Computed values

With r2SCAN+rVV10, we obtain for the reaction SiH3Cl(g) → SiH3* + Cl* (dissociative adsorption) at two neighbouring atoms of a step's edge (bare Si and bare Si) on otherwise H-terminated Si(001)-(2×1) with nonrebonded SB steps (4.73 nm² cell) (remark: not checked against measurements) an adsorption energy prior to reaction, negative for binding of -0.30 eV and an energy of the product relative to the separated reactants of -2.30 eV.
Calculations on the reaction O-SiH3* + N2H4 → O-SiH2(NHNH2)* + H2 (co-reactant's ligand exchange; following O-H* + SiH3(NiPr2) → O-SiH3* + HNiPr2; the grafted Si is bonded to one O of the surface) on hydroxylated α-cristobalite SiO2(101) with 4.9 single silanols per nm² (1.63 nm² cell) with HSE06-D3(BJ)//r2SCAN+rVV10 (remark: not checked against measurements) yield an adsorption energy prior to reaction, negative for binding of -0.95 eV, a reaction energy from separated reactants to separated products of -0.81 eV, a reaction energy from separated reactants to separated products, best site found of -0.98 eV, an E_rxn with the gaseous product still adsorbed, relative to the separated reactants of -0.90 eV and an E_des of the gaseous product of 0.09 eV.
With RPBE//r2SCAN+rVV10, we obtain for the etch step (*N)2(*NH)Si(OCH3) + HF(g) → (*N)2(*NH)SiF + CH3OH(g) (HF replacing OCH3) on β-Si3N4(0001) surface with 6.0 NH2 groups and 6.0 NH groups per nm² (1.50 nm² cell) (remark: not checked against measurements) a pre-reaction adsorption energy (negative = favorable) of -0.35 eV, a reaction energy from separated reactants to separated products of -0.87 eV, an energy of reaction from infinitely separated reactants to surface-bound products prior to desorption of -0.85 eV and a desorption energy of the gas-phase product of -0.02 eV.
With RPBE//r2SCAN+rVV10, we obtain for the ligand transfer F* + SiCl3(CH3) → Cl* + SiFCl2(CH3), which hands Cl to a top Al atom (originally bonded to 2 O and 2 F) on a-Al2O3 with 7.2 F/nm² (1.11 nm² cell) (remark: not checked against measurements; one patch of a glass that a learned potential made; the surface is metastable, as it has a lower form) a pre-reaction adsorption energy, negative for a bound state of 0.11 eV, a reaction energy from the separated reactants to the separated products of -0.16 eV, an energy change from the separated reactants to the products as adsorbed, desorption not included of 0.07 eV and a desorption energy (E_des) of the gas-phase product of -0.23 eV.
Calculations on the ligand transfer F* + TiCl4 → Cl* + TiFCl3, which hands Cl to a top Hf atom (originally bonded to 5 F and 3 O; already with 1 Cl in place of as many F) on fluorinated monoclinic HfO2(-111), with 18.3 F per nm² (1.31 nm² cell) with HSE06-D3(BJ)//r2SCAN+rVV10 (remark: not checked against measurements; the starting surface has a lower form; the surface is metastable, as it has a lower form) yield a pre-reaction adsorption energy, negative for a bound state of -0.71 eV and an energy change from the separated reactants to the products as adsorbed, desorption not included of -0.35 eV.
Calculations on the ligand transfer F* + TiCl4 → Cl* + TiFCl3, which hands Cl to a top Al atom (originally bonded to 6 F) on 6-coordinate surface site on α-AlF3(01-12) (1.92 nm² cell) with r2SCAN+rVV10 (remark: not checked against measurements) yield a pre-reaction adsorption energy, negative for a bound state of -1.62 eV, a reaction energy from the separated reactants to the separated products of 0.14 eV, an energy change from the separated reactants to the products as adsorbed, desorption not included of -1.02 eV and a desorption energy (E_des) of the gas-phase product of 1.16 eV.
With rev-vdW-DF2//r2SCAN+rVV10, we obtain for the reaction Si-H* + Zr(NMe2)4 → Si-Zr(NMe2)3* + HNMe2 (ligand exchange on a hydrogen-ended surface) on H-terminated Si0.5Ge0.5(100)-(2×1) with one H per dimer atom (1.22 nm² cell) (remark: not checked against measurements; one random arrangement of the alloy) an adsorption energy prior to reaction, negative for binding of -0.62 eV, a reaction energy from separated reactants to separated products of -0.24 eV, an E_rxn with the gaseous product still adsorbed, relative to the separated reactants of -0.52 eV and an E_des of the gaseous product of 0.28 eV.
Calculations on the reaction AsH3(g) + CH3* → AsH2* + CH4(g) (exchange with a surface group; the molecule's H atom bonds to the surface group's C atom, and the rest of the molecule stays on the surface) at a surface Ga atom on otherwise clean GaAs(001)-c(4×4)α (a neighbouring As bears H, the dimer is the middle one of its block, 1.28 nm² cell) with RPBE//r2SCAN+rVV10 (remark: not checked against measurements) yield an adsorption energy prior to reaction, negative for binding of -0.02 eV, a reaction energy from separated reactants to separated products of -0.05 eV, an E_rxn with the gaseous product still adsorbed, relative to the separated reactants of 0.05 eV and an E_des of the gaseous product of -0.10 eV.
Calculations on the etch step NF3(g) → 2 F (each on 1 Zr) + F (on 2 Zr) + N (on 1 O), which forms NO, where the NO is held as a cation (NF3 breaking its N-F bond) on clean m-ZrO2(-111) (1.33 nm² cell) with rev-vdW-DF2//r2SCAN+rVV10 (remark: not checked against measurements) yield a pre-reaction adsorption energy, negative for a bound state of -0.33 eV and an E(product) − E(separated reactants) of -5.13 eV.
Calculations on the reaction SiH4(g) → SiH3* + H* (dissociative adsorption; SiH3 goes to the N atom and H to the In atom) at two bonded surface atoms (bare In and bare N) on clean InN(10-10) surface (1.61 nm² cell) with RPBE//r2SCAN+rVV10 (remark: not checked against measurements) yield an adsorption energy prior to reaction, negative for binding of 0.07 eV and an energy of the product relative to the separated reactants of -1.73 eV.
With r2SCAN+rVV10, we obtain for the reaction SiHCl3(g) → SiCl3* + H* (dissociative adsorption; SiCl3 goes to the Si atom and H to the C atom) at an atom of a step's edge and a top atom bonded to it (bare C and bare Si) on H-precovered 4H-SiC(0001) surface with bilayer steps, bare only where the reaction needs open sites (2.62 nm² cell) (remark: not checked against measurements) an adsorption energy prior to reaction, negative for binding of -0.63 eV and an energy of the product relative to the separated reactants of -2.89 eV.
Calculations on the ligand transfer O* + Hacac → O-H* + acac*, which hands acac to a top Ga atom (originally bonded to 3 O) on clean (010) facet of β-Ga2O3 (1.37 nm² cell) with ωB97M-V//r2SCAN+rVV10 (remark: not checked against measurements; the surface is metastable, as it has a lower form) yield a pre-reaction adsorption energy, negative for a bound state of -2.01 eV and an E(product) − E(separated reactants) of -3.40 eV.